Computed values

aqueous-phase Hf–O bond breaking by the OH⁻ anion in hafnium silicate modeled by the HfF3-OSi(OH)3 cluster, 3 more waters included explicitly, 1 mol dm⁻³ etchant, proceeds by hydrolysis by PBE0-D3(BJ)/SMD//B3LYP-D4 (remark: this method missed its lab check; no saddle was found, so a constrained structure stands in for it; includes the metal's uptake of water; the metal may hold too few waters; forms with a further bridge, which can be much lower, were left out) -> Gibbs energy of activation Δ‡G from separated reactants (hafnium–oxygen bond cleavage, T = 25 °C) -77.2 kJ/mol
the aqueous oxidation of the Ge-H bond of Ge(GeH3)3-H (a cluster model of germanium) by H2O2, 3 further explicit waters, etchant at 1 mol/L, one-step oxidation by ωB97M-V/SMD//B3LYP-D4 (remark: this method missed its lab check; probably too high, as this functional overestimates saddles with a long O-O bond) -> transition-state free energy at 25 °C referenced to infinitely separated reactants (Ge–O and H–O bonds formed, Ge–H and O–O bonds broken, 4 H transferred) 152.2 kJ/mol
aqueous cleavage of the Sn-O bond of Sn(OH)3-OSi(OH)3 (a cluster model of a silicate of Sn) by water, 3 extra explicit H2O, pure water, hydrolysis reaction by ωB97M-V/SMD//B3LYP-D4 (remark: this method missed its lab check; no saddle was found, so a constrained structure stands in for it; includes the metal's uptake of water; the metal may hold too few waters; forms with a further bridge, which can be much lower, were left out) -> Gibbs energy of activation Δ‡G from separated reactants (tin–oxygen bond cleavage, T = 25 °C) 1.0 kJ/mol
aqueous cleavage of the Sn-O bond of Sn(CH3)(OH)2-OSn(OH)2CH3 (a cluster model of a tin-oxo resist) by water (helped by NH3), 3 more waters included explicitly, 1 mol dm⁻³ etchant, proceeds by hydrolysis by ωB97M-V/SMD//B3LYP-D4 (remark: this method missed its lab check; no saddle was found, so a constrained structure stands in for it; includes the metal's uptake of water; the metal may hold too few waters; forms with a further bridge, which can be much lower, were left out) -> Gibbs energy of activation Δ‡G from separated reactants (tin–oxygen bond cleavage, T = 25 °C) 8.2 kJ/mol